Formula  Space group  Case  Theory  Result
TiHf3Pb4O12  Pm, monoclinic  -  HSE  lattice parameter a 4.182 angstrom; b-axis length 11.53 angstrom; c-axis lattice parameter 5.796 angstrom
Sn4AgCo2  R-3m, rhombohedral  (0001) face, film thickness 9.0 Å  PET-OMat-S (machine-learned potential)  surface formation energy 0.76 J m⁻²